[r²SCAN] Zr5Al3N (P63/mcm), interstitial Be: M_tot(host cell + one Be atom) − M_tot(host cell) = 0.00 μ_B
[r²SCAN] HfTaN (P4/nmm), Be interstitial (Be_i): M_tot(host cell + one Be atom) − M_tot(host cell) = 0.00 μ_B
[r²SCAN] BaNiGe (Pnma), Be interstitial (Be_i): M_tot(host cell + one Be atom) − M_tot(host cell) = 0.00 μ_B